{"compound": "lithium cesium tungstate", "space_group": "P63", "method": "r2SCAN", "net magnetization [Bohr magnetons per atom]": 0.00}
{"compound": "Bi2 Hf3 Ru1 Zr3", "space_group": "P-62m", "method": "r2SCAN", "net magnetization [Bohr magnetons per atom]": 0.00}
{"compound": "Cd1 In1 Li1", "space_group": "P-6m2", "method": "r2SCAN", "net magnetization [Bohr magnetons per atom]": 0.00}
{"compound": "La1 P2 Ru2", "space_group": "I4/mmm", "method": "optB86b-vdW", "net magnetization [Bohr magnetons per atom]": 0.00}
{"compound": "B2 In2 O6 Zr1", "space_group": "R-3", "method": "HSE06", "net magnetization [Bohr magnetons per atom]": 0.00}
{"compound": "K1 Li1 O1", "space_group": "P213", "method": "r2SCAN+rVV10", "net magnetization [Bohr magnetons per atom]": 0.00}
{"compound": "Hf2CoCuSn2", "space_group": "I-42d", "method": "r2SCAN", "net magnetization [Bohr magnetons per atom]": 0.00}
{"compound": "NaSc4Se5", "space_group": "Immm", "method": "r2SCAN+rVV10", "net magnetization [Bohr magnetons per atom]": 0.00}